Computed values

PBEsol+DMFT gives AlRu₆ (R3̄) (constrained to the Cu₆Al lattice) a maximum dynamically screened moment of a d shell in the paramagnetic state of 0.133 μ_B, a largest instantaneous d-shell moment m_inst of 1.536 μ_B and a QP mass enhancement of 1.209.
SevenNet-0 (machine-learned potential) predicts that CoFeTi₁₀ (I4/mmm) has a Hill-averaged shear modulus G_H of 22.14 GPa, an E_VRH of 62.82 GPa, a C11 of 163.0 GPa, a C12 of 116.4 GPa, a C13 of 121.6 GPa and a C33 of 129.4 GPa.
MACE-MPA-0 (machine-learned potential) gives Pb3MgO (Pm-3m) a heat of formation of -0.29 eV/atom.
LDA gives Si2H7NS (Cc) (remark: doubtful: it includes the strain energy of another functional's geometry) a heat of formation of -0.33 eV/atom.